Density: theory against experiment

VCl3 (R-3)
- calculated, PBE+D3(BJ): 2.976 g/cm³
- calculated, DFT (r2SCAN): 2.62 g/cm³
- calculated, r²SCAN+rVV10: 2.92 g/cm³
- calculated, rev-vdW-DF2: 2.99 g/cm³
- expt.: 2.87 g/cm³ (X-ray density)
- expt.: 2.82 g/cm³ (293 K, pyknometry)

Ho2O3 (Ia-3)
- calculated, DFT (r2SCAN): 8.61 g/cm³
- calculated, r²SCAN+rVV10: 8.68 g/cm³
- expt.: 8.36 g/cm³ (cubic)
- expt.: 8.41 g/cm³

LiLa3GeS7 (P63)
- calculated, r²SCAN+rVV10: 4.44 g/cm³
- calculated, DFT (r2SCAN): 4.37 g/cm³
- expt.: 4.442 g/cm³ (hexagonal, X-ray density)

karrooite (MgTi2O5)
- calculated, DFT-PBEsol: 3.671 g/cm³
- calculated, DFT-PBE: 3.565 g/cm³
- calculated, DFT (r2SCAN): 3.66 g/cm³
- calculated, DFT (LDA): 3.771 g/cm³
- calculated, hybrid DFT (HSE06): 3.68 g/cm³
- expt.: 3.66 g/cm³ (theoretical full density)
- expt.: 3.58 g/cm³

AgSCN (C2/c)
- calculated, DFT (r2SCAN): 3.85 g/cm³
- calculated, DFT-PBEsol: 3.971 g/cm³
- expt.: 4 g/cm³
- expt.: 3.746 g/cm³

NdRhIn (P-62m)
- calculated, DFT (r2SCAN): 8.95 g/cm³
- expt.: 9.1 g/cm³ (Fe2P type)

talmessite (Ca2MgH4As2O10)
- calculated, DFT-PBEsol: 3.507 g/cm³
- expt.: 3.57 g/cm³ (talmessite, measured specific gravity)
- expt.: 3.5 g/cm³ (talmessite)
- expt.: 3.483 g/cm³ (talmessite, calculated from unit cell, X-ray)

Ac2O3 (P-3m1)
- calculated, DFT-PBEsol: 9.362 g/cm³
- calculated, DFT-PBE: 8.97 g/cm³
- calculated, r²SCAN+rVV10: 9.19 g/cm³
- calculated, DFT (r2SCAN): 9.09 g/cm³
- calculated, hybrid DFT (HSE06): 9.16 g/cm³
- expt.: 9.19 g/cm³ (hexagonal La2O3 type, X-ray diffraction)